First-principles data

formula & space group & case & functional & remark & mean electronic relative permittivity & long-wavelength refractive index (mean over directions) \\
\hline
SrCaMgTeO6 & Cm & - & PBEsol & - & 3.794 & 1.948 \\
Sr2Ca2SbBiO & I4mm & +1% uniaxial strain along [001] & r2SCAN & doubtful & 7.805 & 2.794 \\
MgScNS & P4/mmm & - & r2SCAN & doubtful: two programs disagree under PBEsol & 7.880 & 2.807 \\
InGaAlN3 & P63mc & - & r²SCAN+D4 & - & 5.685 & 2.384 \\
Cu$_{2}$CdHfSe$_{2}$Te$_{2}$ & Fmm2 & +0.5% biaxial strain in the (001) plane & PBEsol & doubtful & 10.83 & 3.291 \\
CuAl$_{3}$As$_{2}$Te$_{2}$ & P$\bar{4}$m2 & - & PBEsol & doubtful & 10.06 & 3.172 \\
SrPb$_{5}$Te$_{6}$ & C2/m & - & PBEsol & doubtful & 20.95 & 4.577 \\
Ag$_{4}$Au$_{2}$TaNbSe$_{7}$S & Pm & - & PBEsol & - & 6.599 & 2.569 \\